First-principles data

| formula | space group | system | method | cell volume per atom [Å³ per atom] |
|---|---|---|---|---|
| Li2HfN2 | P63/mmc | - | DFT-PBEsol | 9.8 |
| TaHS2 | P3m1 | - | r²SCAN+rVV10 | 15.1 |
| Ca2MgPd13Si2 | P4/mmm | - | DFT-r2SCAN | 16.1 |
| I2LaO2Sm | P4mm | - | r²SCANh | 26.4 |
| ordered Cs0.75K0.25Au | P4/mmm | - | r²SCAN+rVV10 | 34.7 |
| As4Ga2SiZn | P-42m | - | DFT-r2SCAN | 22.1 |
| K2Se4ZnZr | Cm | - | r²SCAN+rVV10 | 26.1 |
| HO2Rh | P6_3mc | nonmagnetic calculation | r²SCAN+rVV10 | 9.2 |